First-principles data

1. Ti2ZrO(100) surface (No. 65), 11.7 Å thick: DFT-r2SCAN surface formation energy 1.9 J m-2
2. ZrHfSi4(010) surface (No. 38), 5.5 Å thick: DFT-PBE surface formation energy 2.0 J m-2
3. InSc2YN4(100) surface (No. 119), 6.9 Å thick: DFT-PBEsol surface formation energy 1.1 J m-2
4. VAlC2(11-20) surface (No. 156), 6.8 Å thick: DFT-PBE surface formation energy 1.9 J m-2
5. Ag5Li2(100) surface (No. 12), 9.7 Å thick: DFT-PBEsol surface formation energy 1.1 J m-2
6. orthorhombic platinum silicide(010) surface (No. 62), 9.0 Å thick: PET-OMat-S (machine-learned potential) surface formation energy 1.4 J m-2
7. Ga2Al2SiO8 (C2/m), (001) surface, 7.5 Å film: r²SCAN+D4 surface formation energy 1.8 J m-2
8. h-Al2Ti(010) surface, 6.0 Å thick: MACE-MPA-0 (machine-learned potential) surface formation energy 1.7 J m-2